Calculations on Y3Sc5O4 (C2) with LDA (remark: doubtful: it includes the strain energy of another functional's geometry) yield a mixing enthalpy with respect to I41/amd Sc2O and I41/amd Y2O of 47.52 meV/atom.